Simulation summary

B4CO4, (110) film, about 12 Å thick (on the ordered crystal's own axes) by r²SCAN => VBM depth below vacuum 7.22 eV
SrSi2-type BaSi2, point defect Zr(Ba), 1 of 8 replaced by HSE (remark: doubtful) => calculated largest energy gap near the Fermi level 0.215 eV, calculated energy separation between the highest filled and lowest empty states 0.215 eV; vs measured: undoped BaSi2 (orthorhombic): band gap = 1.3 eV (polycrystal, resistivity vs temperature)